Within r2SCAN+rVV10, the band of the Si-O stretch of OH bonded to Si (mixed with the Si-O stretch of O bonded to Hf and Si; the higher in wavenumber of 2 such; one mode per cell) at the reacting site after the step O-H* + O-HfI3* → (O)2HfI2* + HI (earlier: HfI4 binds at O-H and loses I as HI) on amorphous SiO2 with 4.1 OH/nm² (1.5 nm² surface cell) (remark: not checked against measurements; one small patch, and a learned potential made the glass; the product may have lower forms) is found to have an infrared intensity (per cell, field normal to the surface) of 50 km/mol.